Simulation summary

crystal	space group	functional	mean Bader basin volume (Mg) [Å³]	mean Bader basin volume (Co) [Å³]
monoclinic CoMg13	No. 12	r2SCAN	15.6	80.9